gaseous MoF5(NiPr2)⁺, doublet, cation of: (diisopropylamido)pentafluoromolybdenum; ωB97X-D3(BJ) (remark: the ion is at best metastable); minimum Mo–F distance between central atom and ligand: 1.790 Å; center-to-ligand d_max(Mo–F): 1.800 Å; d(Mo–N): 2.150 Å; minimum F-Mo-F angle: 88 °; largest F–Mo–F bond angle: 171 °; minimum bond angle θ(F–Mo–N): 81 °
wurtzite GaN [P63mc], Cd on Ga's site next to a vacancy of Ga, net spin 2 μB at charge +2 and 1 μB at charge +1; HISS (remark: the same atoms are lower as another defect; this method missed its lab check); transition level ε(2+/+) measured from the VBM: 0.99 eV; transition level ε(2+/+) measured down from the CBM: 3.07 eV
Ru(0001), with a quarter layer of O in hcp hollows (2×2), C atom (bonded to N and 3 C; one of 2 alike) of intact adsorbed SiH2(NHtBu)2, coverage 0.57 per nm²; RPBE ΔSCF on r2SCAN+rVV10 geometries (remark: not checked against measurements; at best metastable, as a reacted form is lower); core-level C 1s binding-energy shift (relative to C bonded to N and 3 C in gaseous SiH2(NHtBu)2, after adding the adsorbate-free surface's work function): -0.50 eV
short-circuited TiN(111)/wz-AlN(0001)/TiN(111) heterostructure with each electrode terminated by its Ti plane, 8 cation planes thick, rock-salt TiN strained to fit the film, abrupt single-domain model, with 1/3 N removed for each outermost cation at its top interface, polarized away from the top interface; PBEsol with a finer k-mesh on r2SCAN+rVV10 geometries (remark: not checked against measurements; includes any change in the interface's reconstruction); energy change from the stoichiometric interface (relative to N2 at 0 K, uncorrected): 3.46 eV per N removed
C-type Y2O3, substitutional calcium impurity at the yttrium site, 8a site, CN = 6 (O), d_avg = 2.28 Å; DFT-HSE06 (remark: the host's gap may be too narrow; not checked against measurements); transition level ε(+/−) measured from the VBM: 0.83 eV; transition level ε(+/−) measured down from the CBM: 4.83 eV
interstitial H in amorphous Ga-Zn oxide (Ga:Zn = 5:1), 174-atom sample no. 5; r2SCAN + transition-state theory (remark: a learned potential made the glass; not checked against measurements); DH/DD at 100 °C: 3.1; DH/DD at 200 °C: 2.3; DH/DD at 400 °C: 1.9
isolated Co adatom on Cu(100) covered with 0.25 ML of Cl; RPBE (remark: the same calculation in r2SCAN+rVV10 missed its lab check on metal adatoms; the added element's arrangement is assumed); ΔE_ads from the free atom (negative = exothermic): -3.237 eV
zincblende ZnTe, substitutional fluorine impurity at the tellurium site, defect charge +1, F in a relaxed off-site position, scattering by free carriers excluded, 1e20 defects per cm³; HSE06 (partly with r2SCAN force constants) + T-matrix and Boltzmann transport (remark: the same calculation in r2SCAN missed its lab check on dopants that give free carriers; the defect's scattering is probably a little low); lattice thermal conductivity at room temperature with defect scattering from force-constant changes only: 6.46 W m-1 K-1
uncovered (111) face of rhodium, band of the up-and-down vibration of H bonded to three Rh (one mode per cell) at the reacting site before the step Cl* + H* → HCl (earlier: HCl dissociates at a bond to H), computational cell 1.0 nm² in area; r2SCAN+rVV10 (remark: not checked against measurements); out-of-plane IR intensity per cell: 0.3 km/mol
aqueous conversion of [Sr(C2HO4)(H2O)6]⁺ (dodecahedral, singlet, ligand bound by 2 carboxyl O, protonated at carboxyl O) to [Sr(C2HO4)(H2O)5]⁺ (pentagonal bipyramidal, singlet, ligand bound by 2 carboxyl O, protonated at carboxyl O), balanced by liquid water; ligand, in any protonation state: oxalate; PBE0-D3(BJ)/SMD//B3LYP-D4 with no outer waters (remark: not checked against measurements); standard Gibbs energy change at 25 °C: 7.1 kJ/mol
a-SiO2 (4.1 OH/nm²), band of the O-H stretch of hydrogen-bonded OH bonded to Si (the higher in wavenumber of 2 such; 2 modes per cell) at the reacting site before the step O-H* + (O)2Hf(C5H5)(NMe2)* → (O)3Hf(C5H5)* + HNMe2 (earlier: HfCp(NMe2)3 binds at O-H and loses NMe2 as HNMe2, then the grafted group loses NMe2 as HNMe2 to another O-H), computational cell 1.5 nm² in area; rev-vdW-DF2 (remark: one small patch, and a learned potential made the glass); average length of the stretching bonds: 0.984 Å
interstitial F in amorphous In-Ga-Zn oxide (In:Ga:Zn = 1:4:1), mean over 3 sites with 1 Ga + 1 Zn around the defect's anion; DFT-HSE06 (remark: a learned potential made the glass; not checked against measurements; a lower hop is often missed; one hop doesn't show how mobile it is); lowest single-hop migration barrier of F, charge -1: 0.99 eV